| compound | space group | system | functional | remark | ⁶³Cu quadrupole coupling constant C_Q [MHz] |
|---|---|---|---|---|---|
| quartz (SiO₂) | P3₂21 | zirconium-copper pair (Zr_Si–Cuᵢ), charge +2, spin 1/2, about C1 symmetry, nucleus: Cu with 4 O at 1.88 to 2.28 Å, part of the defect and with the most spin | r2SCAN on HSE06 geometries | not checked against measurements; the sign means little, as η is near 1 | 61.3 |